Calculated properties

## NiNa₄O₃ (Cc)
r²SCAN+U results
mean atomic volume: 14.5 A^3/atom

## ScAgBaTe₃ (Pnma), temperature: 300
derived from AMSET without the carriers' screening of phonons (r²SCAN's bands fitted to HSE06's, with spin-orbit coupling), and from the phonons' Boltzmann equation (r²SCAN) results
peak n-type ZT at 600 K with the lattice thermal conductivity scaled from 300 K: 0.37

## La₈N₇F₁₁ (C2/m)
r²SCANh, of the electrons alone, at long wavelengths results
refractive index (RI): 1.866
birefringence Δn: 0.240

## Ir₂Os₂LaSrSi₄ (C222)
r²SCAN, with independent particles results
thin-film extinction coefficient (k) at λ = 193 nm: 2.01
n_film(193 nm): 2.12
film thickness required to reach an optical density of 3 at 193 nm: 52 nm

## In3W5O15 (P4/mbm)
DFT (r2SCAN) results
shear modulus μ: 107 GPa
Young's modulus: 274 GPa

## GeSiB₅ (C2)
r²SCAN with the gap of HSE06, with independent particles results
maximum principal long-wavelength index of refraction: 3.01
WDD single-effective-oscillator energy E_o: 5.6 eV

## (310)-oriented Ga₂Zn₉Na surface (I4₁/amd)
DFT (r2SCAN) results
surface energy γ: 0.73 J/m^2

## Mo3C2 (Pmn21), (111) surface
DFT (r2SCAN) results
surface energy γ: 2.66 J/m^2

## Ge₂Si₅As (P-3m1)
r²SCAN+D4 results
shear modulus μ: 44 GPa
Young's modulus: 105 GPa

## Ti₄C₃ (R-3m)
DFT-PBEsol results
magnetization M: 0.00 Bohr magnetons per atom

## Ni₆GeSiB (P-6)
r²SCAN, harmonic results
min. optical phonon freq. at Γ (DFT-r2SCAN, neg. if imag.): 142 cm⁻¹
highest zone-centre mode frequency from r²SCAN, neglecting LO–TO splitting: 573 cm⁻¹
r2SCAN minimum phonon frequency ω_min over cell-doubling modes (< 0 if imaginary): -45 cm⁻¹
most negative vibrational frequency with the r2SCAN meta-GGA (0 if all frequencies are real): -45 cm⁻¹
highest lattice vibrational frequency from the r2SCAN meta-GGA: 642 cm⁻¹

## Be2BN (R-3m)
DFT (r2SCAN) results
bulk modulus B_0: 184 GPa

## AuMgLaBaO₆ (R3)
DFT (r2SCAN) results
theoretical band-gap energy: 1.76 eV

## (010)-oriented FeBiO₃ surface (Cc)
r²SCAN+U results
surface energy γ: 0.95 J/m^2

## ScBN₂ (R-3m)
hybrid DFT (HSE06) results
E_form: -1.45 eV atom⁻¹

## BeSi5C4N2 (P-4m2)
DFT (r2SCAN) results
theoretical density: 3.24 g cm⁻³
energy relative to the most stable decomposition products: 37 meV atom⁻¹
atomization energy per atom: 6.22 eV atom⁻¹